First-principles data

At the r²SCAN level, a freestanding 1.14 nm thick membrane with (110) surface orientation, made of cubic Cu in Fm-3m, No. 225 (9 atomic layers, with 5.5 O atoms/nm² adsorbed in an ordered layer on the top face) (remark: not checked against measurements) shows an energy of adsorption per oxygen atom from 1/2 O2, negative when bound, neglecting zero-point vibrations of -1.71 eV.